First-principles data

Q: What does SevenNet-l3i5 (machine-learned potential) give for WV3O8 in Cmmm (remark: without LO-TO splitting)?
A: The highest zone-center phonon frequency is 820 cm⁻¹.

Q: What does PBEsol+D3(BJ) give for Bi2Te2S in R-3m (remark: without LO-TO splitting)?
A: The highest zone-center phonon frequency is 199 cm⁻¹.

Task: estimate the SevenNet-0 (machine-learned potential) result for NaLiHg in P-6m2 (on the lattice of NaAuHg) (remark: without LO-TO splitting).
Answer: highest zone-center phonon frequency 279 cm⁻¹

Task: estimate the DFT-PBEsol result for Li2SrSnS4 in I-42m (at 1 GPa) (remark: without LO-TO splitting).
Answer: highest zone-center phonon frequency 387 cm⁻¹